## CdZnTe2 (space group P3m1)
r²SCAN+D3(BJ) results
elastic tensor component C33: 91.29 GPa
elastic tensor component C44: 15.09 GPa
Poisson's ratio (Voigt–Reuss–Hill average): 0.324
vL (polycrystal): 3.481 km s⁻¹
aggregate shear-wave velocity VS: 1.775 km s⁻¹
elastic-constant Debye temperature TD: 188.4 K

## GaAlPSb (space group Pmm2), -1% biaxial strain in the (010) plane
PBEsol results
volume per atom: 23.9 Å³ per atom